Calculated properties

Crystal & Case & Method & ECN(Tm) & Average length of bonds to Tm [Å] & ECN(Zr) & Average length of bonds to Zr [Å] & ECN(O) & Average length of bonds to O [Å] \\
\hline
t-phase ZrO$_2$ (P42/nmc) with 12.5% Tm (cation-site basis) and 3.12% compensating O vacancies (O-site basis) & stress-free, Zr$_{28}$Tm$_4$O$_{62}$ SQS supercell, one configuration & r2SCAN+rVV10 & 7.8 & 2.310 & 6.8 & 2.157 & 3.5 & 2.173 \\